Computed values

1. Au5Sb (R32): DFT-PBE (remark: doubtful) density of electronic states g(E) within roughly 0.4 eV on either side of the Fermi level 0.285 states/eV per atom
2. HfScB4 (Immm): DFT-r2SCAN density of electronic states g(E) within roughly 0.4 eV on either side of the Fermi level 0.179 states/eV per atom
3. cubic ReO3 (Pm-3m), V substituting for Re, 1 in 8: DFT-r2SCAN (remark: doubtful: the k-mesh, or the interpolation on it, may be too coarse) density of electronic states g(E) within roughly 0.4 eV on either side of the Fermi level 0.206 states/eV per atom
4. BaIn2Al2 (Imm2), Si substituting for Al (4-fold site), 25% Si: DFT-r2SCAN density of electronic states g(E) within roughly 0.4 eV on either side of the Fermi level 0.294 states/eV per atom
5. MgAg2 (C2/m), neutral silver vacancy (site 3 of 3), supercell of 36 atoms: AM05 density of electronic states g(E) within roughly 0.4 eV on either side of the Fermi level 0.314 states/eV per atom
6. MoW2Re (Ama2): DFT-PBE density of electronic states g(E) within roughly 0.4 eV on either side of the Fermi level 0.742 states/eV per atom, mixing energy relative to W3Re and Mo3Re in the Pm-3n structure -5.603 meV per atom
7. ordered W0.5Mo0.5Te2 (Pmn2_1): r²SCAN+D3(BJ)+SOC density of electronic states g(E) within roughly 0.4 eV on either side of the Fermi level 0.284 states/eV per atom
8. SnGeCSi9 (Cm): r²SCAN+rVV10 density of electronic states g(E) within roughly 0.4 eV on either side of the Fermi level 0.090 states/eV per atom